DFT results

Task: estimate the r2SCAN meta-GGA result for Co7Pt in Fm-3m.
Answer: maximum magnetic moment on an individual atom 2.04 μ_B, magnetization 1.74 T, magnitude of the spin polarization at the Fermi level 68 % and magnetic energy difference ΔE = E_other − EFM (lowest-energy other order) 128.4 meV per magnetic atom

Task: estimate the r²SCAN+rVV10 result for NaMg2Zn2Sb3 in R-3m.
Answer: volume per atom 26 Å³ per atom

Q: What does r²SCAN+U give for BaFe5O7 in P1?
A: The volume per atom is 13 Å³ per atom.

Q: What does r2SCAN meta-GGA give for Mo2Si2N5 in R3m?
A: The E_form is -0.9 eV per atom.

Q: What does r²SCAN+rVV10 give for SrCu3O4 in Cmmm?
A: The volume per atom is 13 Å³ per atom.

Task: estimate the GGA-PBE result for NaSrYI6 in P-31c.
Answer: E_form -1.5 eV per atom

Q: What does r²SCAN+U+rVV10 give for Mn2V4O13 in C2/m?
A: The theoretical minimum direct energy gap is 1.27 eV.

Q: What does r²SCAN+rVV10 give for Pb2P2Se6 in R-3?
A: The volume per atom is 28 Å³ per atom.

Q: What does r2SCAN meta-GGA give for La2ZrAl3 in P63/mmc?
A: The magnetization M is 0.0 μB/atom.

Q: What does r²SCAN+U give for SrFe2O(BO3)2 in R-3?
A: The magnetization M is 0.0 μB/atom.

Q: What does HSE06 hybrid DFT give for Li9Pd2O4F5 in Immm?
A: The theoretical VBM–CBM gap is 3.6 eV.

Q: What does r2SCAN meta-GGA give for CsYMgF6 in Imma?
A: The volume per atom is 18 Å³ per atom.

Task: estimate the HSE06 hybrid DFT result for RbInAl2 in C2.
Answer: theoretical minimum direct energy gap 0.53 eV

Q: What does r2SCAN meta-GGA give for YAP (YAlO3)?
A: The calculated density is 5.35 g/cc and the cohesive energy is 6.89 eV per atom.
Experiment gives it a density of 5.35 g/cm³ (orthorhombic perovskite).

Q: What does r²SCAN+rVV10 give for Ba4Ac2GeTe5 in P-3m1?
A: The magnetization M is 0.0 μB/atom.

Q: What does r²SCAN+U give for NiZrCl6 in Pnn2?
A: The calculated density is 3.19 g/cc.

Task: estimate the r2SCAN meta-GGA result for Hf2Re3Fe in P6_3/mmc.
Answer: volume per atom 17 Å³ per atom

Task: estimate the r²SCAN+rVV10 result for CrNbO4 in I41md.
Answer: E_form -2.8 eV per atom

Q: What does r2SCAN meta-GGA give for RbKO in R-3m?
A: The volume per atom is 24 Å³ per atom.

Q: What does r2SCAN meta-GGA give for Rb3W2Br9 in R3m?
A: The calculated density is 4.95 g/cc, the formation energy with respect to competing phases is 29 meV atom⁻¹ and the cohesive energy is 3.36 eV per atom.

Q: What does r²SCAN+rVV10 give for CsCdBr3 in P6_3/mmc?
A: The average sound velocity vm is 1.13 km s⁻¹, the maximum sound velocity over all directions is 2.82 km s⁻¹, the lowest elastic wave velocity along any direction is 0.58 km s⁻¹, the longitudinal acoustic impedance of the polycrystalline aggregate is 11.0 MRayl and the amorphous limit of the lattice thermal conductivity at 300 K from the Cahill model is 0.24 W/(m K).

Q: What does r2SCAN meta-GGA give for Ba2SiH in Pmn21?
A: The magnetization M is 0.0 μB/atom.

Task: estimate the r2SCAN meta-GGA result for Tl3PS6 in P1.
Answer: calculated density 4.62 g/cc, formation energy with respect to competing phases 71 meV atom⁻¹ and cohesive energy 3.08 eV per atom

Task: estimate the r²SCAN+rVV10 result for GdIrZn3Ga in Cmcm (remark: the magnetic order is undecided).
Answer: magnetization M 0.0 μB/atom